Simulation summary

HfNi₂Ge₂ (I4/mmm, #139), (100) face, thickness t = 5.7 Å by HISS -> WF 4.7 eV
CsHSe (P2₁/m, #11) by r²SCAN+SOC (remark: doubtful: it includes the strain energy of another functional's geometry) -> formation energy from the elements -0.9 eV per atom [expt.: CsHSe (Pm-3m): formation enthalpy = -36.7 kcal/mol (298 K)]
ordered Mg₀.₅Zn₀.₅Ni₂ (F4̄3m, #216) by HISS -> density of states within about 0.4 eV of the Fermi energy 0.571 states/eV per atom
ZrW2O8 (C2/m) by PET-OMat-S (machine-learned potential) -> GH 23.08 GPa, Young's modulus (Voigt–Reuss–Hill average) 60.35 GPa, highest phonon frequency at q = 0 for the cell used in the calculation 985.8 cm^-1, VRH Poisson's ratio 0.307, isotropic aggregate VP 4.151 km/s, S-wave velocity of the polycrystalline material 2.188 km/s
SnGaAg₁₄ (Amm2, #38), neutral Ag self-interstitial, 32 atoms per supercell by r2SCAN meta-GGA -> maximum host-atom displacement 2.123 angstrom
ilmenite-type ZnSiO3 (R-3), (11-20) surface, 9.5 Å film by HSE06 hybrid DFT -> electron affinity χ 3.5 eV
CaCuAl, (100) film, about 14 Å thick (on the ordered crystal's own axes) by DFT-LDA -> density of states within about 0.2 eV of the Fermi energy 0.467 states/eV per atom
PdAuCuSn2 (P3m1), (11-20) surface, 4.4 Å film by N12 (remark: doubtful: it includes the strain energy of another functional's geometry) -> surface energy 0.7 J m-2
In2GaBSb4 (Pmm2), Cd substituting for In, 1 in 8 by HSE06 hybrid DFT (remark: doubtful: it includes the strain energy of another functional's geometry) -> substitution energy E_sub 0.5 eV
Co₂MnTa (Fm3̄m, #225), (110) face, thickness t = 6.2 Å by r²SCAN+rVV10 -> theoretical band gap 0.0 eV
CaNi4Sb2 (P42/mnm) by GGA-PBEsol -> volume per atom 16 Å³/atom
Mo₃NbTi₄C₄ (R3m, #160), neutral vacant C site (next to 2 Mo, 1 Nb and 3 Ti), 24 atoms per supercell by HISS -> density of states within about 0.4 eV of the Fermi energy 0.488 states/eV per atom
paramontroseite VO2 (Pnma) by r2SCAN meta-GGA -> net magnetization 0.3 μB per atom
GaAl3N3P (Amm2), neutral Al-on-Ga antisite, 64-atom cell, from the pure elements by GGA-PBEsol -> E_f -1.0 eV
Au₄Pd₃Y (I4/mmm, #139), (100) face, thickness t = 10.2 Å by MACE-MPA-0 (machine-learned potential) -> surface energy 1.1 J m-2
AuPt₂Ba₆ (P3̄1m, #162), neutral vacant Ba site, 27-site supercell, all Δμ = 0 relative to the elemental phases by GGA-PBEsol -> E_f 2.1 eV
K2MgSnTe4 (I-42m) by PET-OMat-S+D3(BJ) (machine-learned potential) (remark: without LO-TO splitting) -> highest-frequency Γ mode without LO–TO splitting 254 cm^-1
NaSr4B3N6 (Im-3m) by r2SCAN meta-GGA -> bulk modulus K 79 GPa
ThP2S6 (P42/m), (101) surface, 11.3 Å film by HISS (remark: doubtful: it includes the strain energy of another functional's geometry) -> surface energy 0.3 J m-2
PdK₂S₂ (Pbam, #55), (100) face, thickness t = 6.8 Å by r2SCAN meta-GGA -> ionization energy 2.7 eV
CuHf₂Ge (P2₁/m, #11), (010) face, thickness t = 7.5 Å by HSE06 hybrid DFT -> theoretical band gap 0.0 eV
AgRu₅Y₆, (001)-oriented film, ≈7-Å-thick layer, film plane {110} in the underlying cubic frame, outermost Ru exchanged for Os by HISS -> density of states within about 0.2 eV of the Fermi energy 0.628 states/eV per atom
ordered Ga₀.₅Al₀.₅P₀.₅As₀.₅ (Cm, #8) by DFT-LDA -> volume per atom 21 Å³/atom
thiospinel MnSc₂S₄, neutral Mn-on-Sc antisite, 28 atoms per supercell by GGA-PBEsol (remark: not the ground state) -> M_tot per cell 24 μ_B, highest spin moment of any atom 4.107 μ_B